We ran r²SCAN on an O atom (bonded to 3 In and 1 Zn; 3.74 Å from the defect) at interstitial H (charge -1; as a hydroxyl; nearest metals Zn at 2.7 Å, In at 2.8 Å, Ga at 2.8 Å, In at 3.0 Å and Zn at 3.1 Å) in low-density a-InGaZnO4 (ρ = 5.24 g/cm³) (remark: such values missed their lab check; a learned potential made the glass; metals trap two of the electrons, and in HSE06 such forms are almost never as stable as charge +1; includes a lasting rearrangement of the glass) and found that its nuclear quadrupole coupling constant C_Q of ¹⁷O is 2.99 MHz and its asymmetry ηQ of the quadrupole coupling tensor is 0.21.